* intermetallic Fe2Co2Ni(100) surface (I4mm), film thickness 7.4 Å: DFT (r2SCAN) magnetic moment 2.06 μB per atom